First-principles data

Si–Ge bond cleavage in SiH2(GeH3)-GeH3 (a cluster model of SiGe) by HF in aqueous solution (2 added explicit waters, c(etchant) = 1 mol/L, along the associative path) was studied in ωB97M-V/C-PCM//B3LYP-D4 (remark: this method missed its lab check), where its reactant-complex free energy at 25 °C, referenced to the free reactants equals 39.3 kJ/mol, its ΔG_TS1 vs. isolated reactants (Si–F bond making plus 2 H transfers, T = 25 °C) equals 128.2 kJ/mol, its ΔG(separated reactants → intermediate adduct) at 25 °C equals 122.8 kJ/mol, its ΔG(TS2, Si–Ge cleavage + H transfer) vs. separated reactants at 25 °C equals 128.9 kJ/mol and its free energy of the product complex with respect to the isolated reactants at 25 °C equals -34.3 kJ/mol. the aqueous cleavage of the Si-O bond of Si(OH)3-OAs(OH)2 (a cluster model of arsenic-doped oxide) by HF with H3PO4 (3 extra explicit H2O, [preassociated etchant] = 1 M, associative mechanism) was studied in ωB97M-V/C-PCM//B3LYP-D4 (remark: this method missed its lab check), where its reactant-complex free energy at 25 °C, referenced to the free reactants equals 22.3 kJ/mol, its relative Gibbs energy of TS1 (Si-F bond forming and H transfer, 25 °C, separated reactants taken as zero) equals 53.9 kJ/mol, its ΔG of the first intermediate (adduct) vs. separated reactants at 25 °C equals 23.7 kJ/mol, its free energy of the hydrogen-transfer transition state TS2 with respect to the isolated reactants at 25 °C equals 32.1 kJ/mol, its Gibbs free energy of the second intermediate (adduct) relative to the separated reactants at 25 °C equals 28.9 kJ/mol and its Gibbs free energy of TS3 (Si-O bond cleavage) relative to the separated reactants at 25 °C equals 45.7 kJ/mol. Within PBE0-D3(BJ)/SMD//B3LYP-D4, GeH(SiH3)2–OH + H3O⁺(aq) (Ge–O acid hydrolysis, SiGe cluster model) (3 added explicit waters, c(etchant) = 1 mol/L, along the associative path) (remark: this method missed its lab check) is found to have a reactant-complex free energy at 25 °C, referenced to the free reactants of 16.7 kJ/mol, a ΔG(separated reactants → intermediate adduct) at 25 °C of 27.4 kJ/mol, a ΔG(TS2, Ge–O cleavage + H transfer) vs. separated reactants at 25 °C of 26.3 kJ/mol and a free energy of the product complex with respect to the isolated reactants at 25 °C of 16.5 kJ/mol. the aqueous cleavage of the Si-N bond of Si(NH2)3-NH2 (a cluster model of silicon nitride) by F⁻ (6 further explicit waters, etchant at 1 mol/L, associative path) was studied in r²SCAN-D4/SMD//B3LYP-D4 (remark: this method missed its lab check), where its reactant-complex free energy at 25 °C, referenced to the free reactants equals 6.6 kJ/mol, its first transition-state free energy referenced to the reactants at infinite separation (silicon–fluorine bond formation, 25 °C) equals 37.8 kJ/mol, its ΔG of the first intermediate (adduct) vs. separated reactants at 25 °C equals 25.4 kJ/mol, its free energy of the hydrogen-transfer transition state TS2 with respect to the isolated reactants at 25 °C equals 18.4 kJ/mol, its Gibbs free energy of the second intermediate (adduct) relative to the separated reactants at 25 °C equals 4.1 kJ/mol and its Gibbs free energy of TS3 (Si-N bond cleavage) relative to the separated reactants at 25 °C equals 26.5 kJ/mol. the Si–O bond-breaking reaction of water with Si(OSiH3)3-OH (a cluster mimicking SiO2) promoted by H2PO4⁻(aq) (3 added explicit waters, c(etchant) = 1 mol/L, along the associative path) was studied in PBE0-D3(BJ)/SMD//B3LYP-D4 (remark: this method missed its lab check), where its reactant-complex free energy at 25 °C, referenced to the free reactants equals 12.2 kJ/mol, its first transition-state free energy referenced to the reactants at infinite separation (silicon–oxygen bond formation, 25 °C) equals 56.3 kJ/mol, its ΔG of the first intermediate (adduct) vs. separated reactants at 25 °C equals 50.7 kJ/mol, its free energy of the hydrogen-transfer transition state TS2 with respect to the isolated reactants at 25 °C equals 52.6 kJ/mol, its Gibbs free energy of the second intermediate (adduct) relative to the separated reactants at 25 °C equals 53.3 kJ/mol and its Int3 adduct free energy vs. free reactants (25 °C) equals 51.6 kJ/mol. Si-N bond breaking by acid hydrolysis (H3O⁺ in water, Si3N4 cluster model SiF3-NHSiF3) (3 added explicit waters, c(etchant) = 1 mol/L, along the associative path) was studied in r²SCAN-D4/SMD//B3LYP-D4 (remark: this method missed its lab check; probably too high, as the hydronium must stay beside the bond), where its reactant-complex free energy at 25 °C, referenced to the free reactants equals 29.3 kJ/mol, its first transition-state free energy referenced to the reactants at infinite separation (silicon–oxygen bond formation, 25 °C) equals 41.6 kJ/mol, its ΔG of the first intermediate (adduct) vs. separated reactants at 25 °C equals 29.4 kJ/mol, its Gibbs free energy of the second intermediate (adduct) relative to the separated reactants at 25 °C equals 32.9 kJ/mol, its ΔG(TS3, H transfer) vs. separated reactants at 25 °C equals 35.7 kJ/mol and its Int3 adduct free energy vs. free reactants (25 °C) equals 16.6 kJ/mol. Within r²SCAN-D4/SMD//B3LYP-D4, the aqueous cleavage of the Si-N bond of Si(NH2)2(OH)-NHSiH3 (a cluster model of silicon nitride) by water (2 further explicit waters, in pure water, associative path) (remark: this method missed its lab check) is found to have a reactant-complex free energy at 25 °C, referenced to the free reactants of 3.5 kJ/mol, a ΔG_TS1 vs. isolated reactants (Si–O bond making plus 2 H transfers, T = 25 °C) of 44.2 kJ/mol, a ΔG of the first intermediate (adduct) vs. separated reactants at 25 °C of -13.4 kJ/mol, a free energy of the hydrogen-transfer transition state TS2 with respect to the isolated reactants at 25 °C of 15.8 kJ/mol, a Gibbs free energy of the second intermediate (adduct) relative to the separated reactants at 25 °C of 19.7 kJ/mol and an Int3 adduct free energy vs. free reactants (25 °C) of 7.3 kJ/mol. Within LC-ωPBE-D3(BJ)/SMD//B3LYP-D4, OH⁻-induced cleavage of the Si-C bond of SiF3-C2H5 in water (cluster model of an as-deposited or plasma-treated low-k film) (3 added explicit waters, c(etchant) = 1 mol/L, along the associative path) (remark: this method missed its lab check) is found to have a reactant-complex free energy at 25 °C, referenced to the free reactants of 37.6 kJ/mol, a relative Gibbs energy of TS1 (Si-O bond forming and H transfer, 25 °C, separated reactants taken as zero) of 39.7 kJ/mol, a ΔG(separated reactants → intermediate adduct) at 25 °C of -41.4 kJ/mol, a G(TS2) − G(separated reactants), Si–O forming, Si–C breaking, H transfer, 25 °C of 100.0 kJ/mol and a free energy of the product complex with respect to the isolated reactants at 25 °C of -145.4 kJ/mol.